First-principles data

gaseous SnH3, name: tin trihydride by ωB97M-V without VV10//ωB97X-D3(BJ) (remark: not checked against measurements) => mean static electronic polarizability 6.97 Å³
Ta/N co-substituted polar orthorhombic Hf₀.₅Zr₀.₅O₂, Ta at 6.25% of the cation sublattice and N at 3.12% of the anion sublattice, fully relaxed (zero stress), one Hf₁₅Zr₁₅Ta₂O₆₂N₂ SQS realization, single ferroelectric domain, Voigt axes 1 ∥ long lattice vector and 3 ∥ P counted from fluorite by HSE06 (remark: not checked against measurements) => elastic constant C44 94 GPa, elastic constant C55 86 GPa, elastic constant C66 128 GPa
gaseous Ta(OEt)5, name: pentaethoxotantalum by ωB97M-V without VV10//ωB97X-D3(BJ) (remark: not checked against measurements) => mean static electronic polarizability 28.7 Å³
In-Ga-Zn oxide (amorphous, 3:1:2 metal atomic ratio), Zn atom (bonded to 4 O at 1.93 to 2.02 Å), undefected host, quenched structure no. 6 by r²SCAN with semicore states (remark: such values missed their lab check; a learned potential made the glass) => quadrupole coupling C_Q of ⁶⁷Zn 16.0 MHz
gas-phase dissociative ionization e⁻ + BMe2Cl → BMe2⁺ + Cl + 2 e⁻ by r²SCAN-D4//ωB97X-D3(BJ) (remark: not checked against measurements) => thermochemical threshold energy at 0 K 11.33 eV
bare Ir(111), Cl atom (bonded to B, and to Ir of the surface; one of 2 alike) of intact adsorbed BCl3, coverage 0.98 per nm² by RPBE ΔSCF on r²SCAN+rVV10 geometries (remark: its lab check passed, but had no case like this; at best metastable, as a reacted form is lower) => core-level Cl 2p3/2 binding energy (from the Fermi level, calibrated to one measured line) 198.73 eV
fcc Cu, diffusion of Cu-site Zn via Cu vacancies, path: the lowest for long-range travel by r²SCAN (remark: a rival form or path lies close; the same calculation in PBEsol missed its lab check) => migration volume (positive if pressure raises the barrier) 1.7 Å³, slope of the migration barrier with tensile biaxial strain in the (111) plane (minimum over orientations) -24 meV/%, slope of the migration barrier with tensile biaxial strain in the (111) plane (maximum over orientations) -21 meV/%, slope of the migration barrier with tensile strain under uniaxial stress along [100] (minimum over orientations) -60 meV/%, slope of the migration barrier with tensile strain under uniaxial stress along [100] (maximum over orientations) 27 meV/%
the aqueous equilibrium [Si(C2H4NO2)(OH)4]⁻ + C2H5NO2 ⇌ [Si(C2H4NO2)2(OH)3]⁻ + H2O, ligand, in any protonation state: glycinate by ωB97M-V/SMD//B3LYP-D4 with no outer waters (remark: not checked against measurements, and ωB97M-V/SMD's mean absolute error on binding constants is 8.1 log units) => log10 of the equilibrium constant at 25 °C -4.4, standard Gibbs energy of reaction at 25 °C 25.2 kJ/mol